DFT results

crystal	symmetry	theory	incompressibility [GPa]
CuIn2PS2	I-4m2	r2SCAN+rVV10	74